Calculated properties

With PBEsol, we obtain for ordered In0.25Al0.75N [R3m] (biaxially strained by +2.4% in the (0001) plane) a lattice constant a of 3.270 Å, a lattice constant c of 31.33 Å, a density of 4.324 g/cm³, a mean distance to the nearest neighbour of 1.921 Å, a shortest distance from In to its first shell of neighbours of 2.083 Å and a longest distance from In to its first shell of neighbours of 2.176 Å.
With SCAN+rVV10, we obtain for Al2Y [I4/mmm] a density of states within about 0.2 eV of the Fermi level of 0.699 states/eV per atom.